alpha-aluminum oxide, Cu_{i} center, charge +3, spin 1, about S6 symmetry, nucleus: Al with 6 O at 1.81 to 2.12 Å, 3.73 Å from the atom with the most spin, mean of 6 alike
functional: r2SCAN on HSE06 geometries
e²qQ/h of ²⁷Al: 3.88 MHz
Voronoi spin population of the atom: 0.002 electrons

AlN (aluminum nitride), As_{N} center, charge +2, spin 1, about Cs symmetry, nucleus: Al with 4 N at 1.85 to 2.15 Å, 1 As at 2.49 Å and 3 Al at 2.62 Å, 2.49 Å from the atom with the most spin
functional: DD-PBE0 on HSE06 geometries
e²qQ/h of ²⁷Al: 16.1 MHz
Voronoi spin population of the atom: 0.044 electrons